First-principles data

low-density a-InGaZnO4 (ρ = 4.75 g/cm³), O atom (bonded to 1 In and 1 Ga; to 2 In and 1 Ga without the defect; 1.73 Å from the defect) at interstitial H (charge -1; as a hydroxyl; nearest metals Zn at 2.5 Å, In at 2.7 Å, In at 2.7 Å, Ga at 2.9 Å and Ga at 3.6 Å); DFT-r2SCAN (remark: such values missed their lab check; a learned potential made the glass; it may ionize in a larger cell; metals trap two of the electrons, and in HSE06 such forms are almost never as stable as charge +1); nuclear quadrupole coupling constant C_Q of ¹⁷O -6.10 MHz; EFG asymmetry parameter η 0.61